Simulation summary

LDA predicts that Ti3NbC4 (P-43m) (+1% uniaxial strain along [110]) has a crystallographic density Dx of 4.608 g/cm^3, a mean nearest-neighbour distance of 2.023 Å, a minimum distance from Ti to its nearest neighbors of 2.021 Å, a largest Ti–ligand distance in the first coordination shell of 2.025 Å and an average strain perpendicular to the loading direction of -0.385 %. LDA gives Ga2AlBP4 (Cm) a mean atomic volume of 17.5 Å³ per atom.